When a short-circuited RuAl(001)/Al0.67Sc0.33N(0001)/RuAl(001) capacitor with a wurtzite film and Ru-terminated electrodes (8 cation planes thick, ordered alloy with zigzag chains of the rarer cation, CsCl-type RuAl strained to fit the film, abrupt single-domain model) is calculated with PBEsol with a finer k-mesh on r2SCAN+rVV10 geometries (remark: the same calculation in r2SCAN+rVV10 missed its lab check; the electrode is strained by up to 5.5%; includes any change in the interface's bonding), the n-type Schottky barrier for P away from the electrode relative to P toward it is 0.56 eV.
When a wurtzite GaN(0001) thin-film capacitor with its top and bottom Au(111) electrodes shorted together (8 cation planes thick, fcc Au strained to fit the film, abrupt single-domain model) is calculated with LDA on r2SCAN+rVV10 geometries (remark: the same calculation in r2SCAN+rVV10 missed its lab check; includes any change in the interface's bonding), the n-type Schottky barrier for P away from the electrode relative to P toward it is 0.73 eV.
We ran r2SCAN+rVV10 on a ferroelectric o-phase (Pca21) Hf0.5Zr0.5O2 (001) layer between two grounded Mo (110) contacts (8 cation planes thick, ordered alloy, at -1% biaxial strain, bcc Mo strained to fit the film, abrupt single-domain model, polarization counted from cubic fluorite) (remark: this method missed its lab check; includes any change in the interface's bonding) and found that its n-type Schottky barrier for P away from the electrode relative to P toward it is 0.01 eV, its n-type SBH difference between polarization states (away from minus toward the electrode, scaled to large film thickness) is 0.01 eV and its eff. screening length is 0.001 angstrom.
When a ferroelectric o-phase (Pca21) Hf0.5Zr0.5O2 (001) layer between two grounded Ti-terminated TiN (111) contacts (8 cation planes thick, ordered alloy, at +2% biaxial strain, rock-salt TiN strained to fit the film, abrupt single-domain model, polarization counted from cubic fluorite) is calculated with PBEsol on r2SCAN+rVV10 geometries (remark: the same calculation in r2SCAN+rVV10 missed its lab check; a band edge is near the Fermi level in r2SCAN+rVV10, so carriers may spill into the film; includes any change in the interface's bonding), the n-type Schottky barrier for P away from the electrode relative to P toward it is 0.38 eV.